IrSb (iridium antimonide) in P63/mmc, hexagonal (r²SCAN geometry) was studied in r2SCAN + Boltzmann transport with a constant mean free path (remark: not checked against measurements; the lattice has imaginary phonons at 295 K in one or more functionals), where its transverse orbital magnetoresistance Δρ/ρ (averaged over three axes, with field times mean free path at 100 T nm) equals 0.60 %, its transverse orbital magnetoresistance Δρ/ρ (averaged over three axes, with field times mean free path at 1000 T nm) equals 20 %, its longitudinal orbital magnetoresistance Δρ/ρ (averaged over three axes, with field times mean free path at 100 T nm) equals 0.15 % and its longitudinal orbital magnetoresistance Δρ/ρ (averaged over three axes, with field times mean free path at 1000 T nm) equals 4.7 %.
A Ga atom (neighbours O at 1.79, 1.81, 1.88 and 1.98 Å; nearest metal Ga at 2.90 Å; 2.81 Å from the defect) at interstitial H (charge +1; as a hydroxyl; nearest metals Zn at 2.4 Å, Zn at 2.5 Å, In at 2.6 Å, Ga at 2.6 Å and In at 2.7 Å) in amorphous mixed oxide of indium, gallium and zinc in the atomic proportions 1:3:2 was studied in DFT-r2SCAN (remark: such values missed their lab check; a learned potential made the glass), where its quadrupole coupling C_Q of ⁷¹Ga equals 28.0 MHz and its field-gradient asymmetry η equals 0.26.
Within LAK on r2SCAN geometries, a Ga atom (neighbours O at 1.83, 1.84, 1.89 and 1.92 Å; nearest metal Ga at 2.73 Å; 2.02 Å from the defect) at an O vacancy (charge +1; the missing O was bonded to 1 In and 2 Ga; nearest metals In at 1.7 Å, Ga at 2.0 Å, Ga at 2.0 Å, Ga at 3.6 Å and Ga at 3.8 Å) in amorphous mixed oxide of indium, gallium and zinc in the atomic proportions 1:2:1 (remark: a learned potential made the glass; this form is never the stable one in HSE06) is found to have a net s spin on the atom (in its PAW sphere) of 0.001 electrons, a net p spin on the atom (in its PAW sphere) of 0.003 electrons and a net d spin on the atom (in its PAW sphere) of 0.007 electrons.
Within r2SCAN+rVV10, the etch step *Ir + *OH + HCl(g) → *Ir-Cl + H2O(g) (HCl turning OH into H2O; once the site has reacted with 1 HCl) on unpassivated IrO2(110) surface (in-plane supercell area: 1.20 nm2) (remark: not checked against measurements; no saddle was found) is found to have an activation barrier (from the start of the path) of 0.00 eV.
Within PBE0-D3(BJ) on r2SCAN+rVV10 geometries, the reaction La-O + H2O → La-OH + H-O of one molecule with one La-O bond in amorphous La2Si2O7 network (one scissile bond of 2.16 Å selected for a low-lying transition state, with 6 O around the target La and 3 La around the leaving O, whose other bonds are at 127° and 138° to it) (remark: barely checked against measurements; a learned potential made the glass; probably about 0.2 eV too low, to judge by coupled cluster on molecules; the search is unsure in glasses with a metal; the attacked bond doesn't fully break; a higher saddle may lie on the way) is found to have a transition-state energy (relative to the free gas and the empty glass) of -0.61 eV.
Within DFT-r2SCAN, the 83° (1 0 -1)/(-3 3 -2) asymmetric grain boundary in C11b WSi2 is found to have an excess volume per area of 0.24 Å, a shortest Si-Si distance of 2.34 Å, a shortest Si-W distance of 2.45 Å and a shortest W-W distance of 3.00 Å.
Within DFT-r2SCAN, an O atom (bonded to 1 In, 1 Ga and 1 Zn; 2.95 Å from the defect) at interstitial H (charge -1; as H on metal; nearest metals Zn at 1.6 Å, In at 2.0 Å, Zn at 2.8 Å, Zn at 3.5 Å and Zn at 3.6 Å) in amorphous In-Ga-Zn oxide (In:Ga:Zn = 2:1:2) (remark: such values missed their lab check; a learned potential made the glass; usually not the lowest form at this charge) is found to have a quadrupole coupling C_Q of ¹⁷O of 5.28 MHz and a field-gradient asymmetry η of 0.50.
A vacant silicon site in NbSi2 (niobium disilicide) in P6222, hexagonal was studied in PBEsol + defect scattering theory (remark: not checked against measurements), where its residual resistivity in the dilute limit (averaged over directions) equals 48.3 μΩ cm per at.%.
The nitrogen–oxygen complex (N_C–O_i) in 4H-carborundum (4H polytype, charge +1, on the C site with 4 Si at 1.88 to 1.90 Å, atom: Si with 1 O at 1.59 Å, 2 C at 1.82 Å and 1 N at 1.88 Å, 1.6 Å from the defect) was studied in HSE06 ΔSCF on r2SCAN geometries (remark: such values missed their lab check; the frozen core may make Si's shifts 10 to 20% too large), where its core-level Si 2p binding-energy shift (relative to the same site in the perfect crystal) equals 1.39 eV and its core-level Si 2p binding-energy shift (relative to the mean over Si's sites in the perfect crystal) equals 1.41 eV.
Within DFT (LDA), Ca3Zr2O7 in the Ruddlesden-Popper structure (unstressed polar Cmc2₁ phase, ideal Ruddlesden-Popper axes with a ≤ b) (remark: not checked against measurements) is found to have a mean polar displacement of Zr along a of 0.045 Å, a mean polar displacement of Zr along b of 0.045 Å, a mean polar displacement of Zr along c of 0.000 Å and an ionic polarization from formal charges of 16.3 μC/cm².
Within LAK on r2SCAN geometries, an O atom (bonded to 2 Ga and 1 Zn; 3.45 Å from the defect) at an O vacancy holding one H (charge +1; as H on metal; the missing O was bonded to 2 In, 1 Ga and 1 Zn; nearest metals Ga at 1.8 Å, In at 2.2 Å, In at 2.3 Å, Zn at 2.4 Å and In at 3.6 Å) in InGaZnO4 (amorphous, quench rate = 270 K/ps) (remark: such values missed their lab check; a learned potential made the glass) is found to have a quadrupole coupling C_Q of ¹⁷O of 5.01 MHz.
the aqueous cleavage of the Ge-Ge bond of Ge(OH)3-GeH3 (a cluster model of germanium) by F⁻ (3 further explicit waters, etchant at 1 mol/L, associative path) was studied in r2SCAN-D4/SMD//B3LYP-D4 (remark: this method missed its lab check; ωB97M-V's barriers for Ge and SiGe are far above those from measured etch rates), where its Gibbs energy barrier at 25 °C (largest rise from the reactants or any minimum reached first) equals 116.5 kJ/mol and its log10 of the Eyring rate per bond in s⁻¹ (25 °C, 1 mol/L of etchant) equals -7.6.
Cd_B in free-standing monolayer h-BN was studied in rev-vdW-DF2 (remark: the electrons may not be bound; such values missed their lab check), where its transition level above valence band (-1/-2) equals 5.77 eV and its transition level relative to the vacuum level (-1/-2) equals -0.21 eV.
A surface Cu atom (bonded to 9 Cu, and to Mo of the adsorbate; 0.1 Å below the adsorbate-free surface's top heavy atom) beside reacted MoOCl4 (split into Cl3MoO (on Cu) and Cl (on Cu)) on bare Cu(111) (coverage 1.14 per nm²) was studied in r2SCAN ΔSCF on r2SCAN+rVV10 geometries (remark: its lab check passed, but had no case like this; other products may be lower), where its core-level Cu 2p3/2 binding energy (from the Fermi level, calibrated to one measured line) equals 932.91 eV, its core-level Cu 2p3/2 binding-energy shift (relative to the substrate's own line) equals 0.11 eV, its initial-state part of the Cu 2p3/2 shift (relative to the substrate's own line) equals 0.26 eV and its final-state (screening) part of the Cu 2p3/2 shift (relative to the substrate's own line) equals -0.15 eV.
Within detailed balance with unit sticking on r2SCAN+rVV10//rev-vdW-DF2, CH3OH adsorbed on Ru(10-11) (remark: the same calculation in rev-vdW-DF2 missed its lab check on binding energies) is found to have a log10 of the desorption rate constant in s⁻¹ (200 °C) of 6.3, a log10 of the desorption rate constant in s⁻¹ (300 °C) of 7.9 and a log10 of the desorption rate constant in s⁻¹ (400 °C) of 9.0.
Within CCSD(T)//ωB97X-D3(BJ), the ligand redistribution Ti(CH3)Cl3(g) + Si2H6(g) → TiHCl3(g) + CH3SiH2SiH3(g) (remark: not checked against measurements; its basis overbinds saddles with such heavy atoms, so the barrier is probably too low) is found to have an activation enthalpy at 298 K (from separated reactants, singlet path) of 111.7 kJ/mol.
Interstitial N in HfZrO4 in Pc (polar orthorhombic phase, Hf and Zr in alternate (001) planes, charge 0, spin 1/2, about C1 symmetry, nucleus: Zr with 7 O at 2.03 to 2.27 Å, 4.58 Å from the atom with the most spin) was studied in r2SCAN on HSE06 geometries (remark: the isotropic part is numerically unsure by about 3 MHz; the isotropic part lacks core polarization; in a test radical the isotropic part was over 25% off the all-electron value), where its isotropic ⁹¹Zr hyperfine coupling a equals -5.96 MHz.
Within r2SCAN ΔSCF on r2SCAN+rVV10 geometries, a Si atom (bonded to 3 H, and to O of the surface) of intact adsorbed SiH4 on hydroxylated monoclinic HfO2(-111), with 2.3 terminal OH and 2.3 bridging OH per nm² (coverage 0.76 per nm²) (remark: not checked against measurements) is found to have a core-level Si 2p3/2 binding-energy shift (relative to Si bonded to 4 H in gaseous SiH4) of -1.13 eV, an initial-state part of the Si 2p3/2 shift (relative to Si bonded to 4 H in gaseous SiH4) of 0.72 eV and a final-state (screening) part of the Si 2p3/2 shift (relative to Si bonded to 4 H in gaseous SiH4) of -1.85 eV.
a free-standing (111) film of 5 cation layers cut from polar orthorhombic (Pca21) ZrO2 (polar axis c, with 2 × (O replaced by NH) on each face per 46 Å² cell) was studied in r2SCAN+rVV10 (remark: not checked against measurements), where its mean bond length of N bound to 4 cations (inside the film) equals 2.13 Å and its mean Bader charge of N bound to 4 cations (inside the film) equals -1.66 e.
The removal of one surface atom as CH4(g) on initially bare diamond(100), with symmetric dimers (2×1), after adsorbing 7.9 H per nm² (1.01 nm² cell) was studied in RPBE//r2SCAN+rVV10 (remark: not checked against measurements; an upper bound; r2SCAN+rVV10's magnetism here may be an artefact), where its removal energy (at the easiest site found, with any ligands taken from the surface) equals 8.78 eV.
Within DFT-HSE06, an O vacancy with added 2 H near the interface of amorphous Al2O3 on amorphous InGaZn4O7 (1.0 Å into the amorphous InGaZn4O7 from interface 1) (remark: one site in one model; one charge is only metastable; the glass itself may hold the carrier; this method missed its lab check) is found to have a transition level above valence band of amorphous InGaZn4O7 (+2/0) of 3.05 eV.
Within DFT-r2SCAN, a calcium interstitial in CaSi2 (calcium disilicide) in R-3m, rhombohedral (interstitial void site, not a split interstitial, lowest-energy configuration found) is found to have a relaxation volume (96-site supercell) of 20.4 Å³ and a Bader charge of the interstitial Ca atom of 1.10 e.
An O atom (bonded to 4 In; 3.00 Å from the defect) at an O vacancy holding one H (charge +1; as H on metal; the missing O was bonded to 3 In; nearest metals In at 2.1 Å, In at 2.3 Å, In at 2.6 Å, In at 2.9 Å and In at 3.3 Å) in amorphous mixed oxide of indium, gallium and zinc in the atomic proportions 5:1:6 was studied in LAK on r2SCAN geometries (remark: such values missed their lab check; a learned potential made the glass), where its quadrupole coupling C_Q of ¹⁷O equals -1.46 MHz.
An O atom (bonded to 2 In and 2 Zn; 3.30 Å from the defect) at an O vacancy holding one H (charge +1; as H on metal; the missing O was bonded to 1 In and 3 Zn; nearest metals Zn at 1.9 Å, Zn at 2.0 Å, Zn at 2.1 Å, Zn at 2.7 Å and In at 3.0 Å) in amorphous InZnO_x (In/Zn = 1/1) was studied in DFT-r2SCAN (remark: such values missed their lab check; a learned potential made the glass; includes a lasting rearrangement of the glass), where its quadrupole coupling C_Q of ¹⁷O equals 2.38 MHz and its field-gradient asymmetry η equals 0.28.